DFT results

- MgZnAl₄O₈ (Cm, monoclinic), -1.5% (001) biaxial strain: PBE+D3 mean electron effective mass 0.37 electron masses
- KY₂CuS₄ (Cmcm, orthorhombic): PBEsol mean electron effective mass 0.72 electron masses
- alpha-quartz silicon dioxide (P3₂21, trigonal): optB88-vdW mean electron effective mass 0.50 electron masses [experiment: SiO2 (amorphous): electron mass 0.5 m_e (film, tunnelling effective mass, thermally grown thin oxide, Fowler-Nordheim tunnelling)]
- MgZnSc₄O₈ (F4̄3m, cubic), at the lattice parameters of MgZnIn₄O₈: r²SCAN mean electron effective mass 0.53 electron masses
- Ge4SSe3 (Pm), +1% uniaxial strain along [001]: rev-vdW-DF2 mean electron effective mass 0.24 electron masses
- As (arsenic), 2D sheet, uniaxially strained in-plane by +2%, normal to a shortest lattice vector: revTPSS mean electron effective mass 0.38 electron masses
- cubic perovskite strontium hafnate, pressure: 4 GPa: WC mean electron effective mass 0.46 electron masses
- SnCl₄ (stannic chloride) (P2/c, monoclinic): rev-vdW-DF2 mean electron effective mass 0.63 electron masses
- 8H-zinc(II) sulfide, -1% (101̄0) biaxial strain: PBE mean electron effective mass 0.17 electron masses [experiment: unstrained ZnS (phase not stated): electron mass 0.28 m_e (300 K)]
- BaCu₂O₂ (I4₁/amd, tetragonal), ε_biax = -4.5% in the (100) plane, all other strains zero: LDA+U mean electron effective mass 0.31 electron masses